Q: What does r²SCAN give for beta-Si3N4 (P63/m, no. 176) (started as P63) (remark: doubtful: it includes the strain energy of another functional's geometry)?
A: The energy difference ΔE with respect to the I-43d phase is -97.70 meV atom⁻¹.